Computed values

- interstitial B at the (112)[1-10] symmetric tilt grain boundary in C11b MoSi2, one solute atom per 0.82 nm²: r2SCAN (remark: not checked against measurements) solute segregation energy to the free surface of MoSi2, interstitial bulk reference, most favourable site on either fracture surface (negative favours segregation) -2.00 eV
- interstitial N at the coincidence interface of tetragonal MoSi2(110) with TiN(001), one solute atom per 1.06 nm², matched at 6:12 surface cells, rotated by 1.7°, TiN strained by 2.7% and -3.8%: r2SCAN (remark: not checked against measurements; an idealized interface, with no sites tried inside the TiN) E_seg^FS, interstitial solute from bulk MoSi2 to the MoSi2 fracture surface (negative = bound) -4.60 eV